First-principles data

Formula & System & Functional & Mean bond length from Pb to water [Å] & Number of hydrogen bonds donated to the outer waters & Number of hydrogen bonds accepted from the outer waters \\
\hline
[Pb(H2O)6]²⁺(aq) & pentagonal pyramidal, singlet & B3LYP-D4/C-PCM with 12 explicit outer waters & 2.663 & 11 & 6 \\